DFT results

* AlH3(N(CH3)3) adsorbed on Ru(0001) precovered with 13.8 Al per nm², simulation cell of 1.02 nm² in the surface plane: rev-vdW-DF2 (remark: an adsorbed state may be short-lived) shortest bond from adsorbate Al to surface Al 2.58 Å, shortest bond from adsorbate H to surface Al 1.68 Å, Al-N bond length within the adsorbate 2.07 Å, longest C-N bond length within the adsorbate 1.49 Å, longest Al-H bond length within the adsorbate 1.98 Å